clean W(110) surface, reaction HfCp(NMe2)3 → Hf(C5H5)(NMe2)2* + NMe2* (HfCp(NMe2)3 = (cyclopentadienyl)tris(dimethylamido)hafnium) at a full inhibitor layer of ethanol (bound by EtOH → C2H5O* + ½ H2; 6.7 per nm²), less one molecule per cell,, 1.48 nm² cell by optB88-vdW//r2SCAN+rVV10 (remark: not checked against measurements; a higher saddle may lie on the way; an unconfirmed saddle; its electronic state is in doubt; the reference layer relaxed to a lower form) => activation energy from the adsorbed state 3.60 eV
dissociation of adsorbed PO into adsorbed O and P on Mo(110) by rev-vdW-DF2 => O-P bond length in the transition state (breaking bond) 2.13 Å, abs(ν_imag) at the TS, rigid slab 282 cm^-1, net Bader charge of the adsorbate at the transition state -1.28 e, E_ZPE(TS) − E_ZPE(IS) -0.02 eV
the gas-phase dissociative ionization e⁻ + PO(OH)2 → PO(OH) + OH⁺ + 2 e⁻ by ωB97M-V//ωB97X-D3(BJ) (remark: not checked against measurements) => thermochemical threshold at 0 K 15.23 eV
amorphous InGaZnO4 of low density (5.53 g/cm³), O atom (bonded to 2 In and 1 Ga at 1.85 to 2.19 Å), defect-free, quenched sample 6 by DFT (r2SCAN) (remark: such values missed their lab check; a learned potential made the glass) => ¹⁷O quadrupolar coupling constant C_Q 4.20 MHz, EFG tensor asymmetry 0.56